Calculated properties

- ZnSnO2 (P4mm): rev-vdW-DF2 volume 17.3 Å³ per atom
- ZnCNi3 (#221): LDA volume 10.0 Å³ per atom